DFT results

SnMg₃SeTe₃ [Pmm2, No. 25] was studied in HSE06 hybrid DFT, where its computed band gap equals 1.3 eV.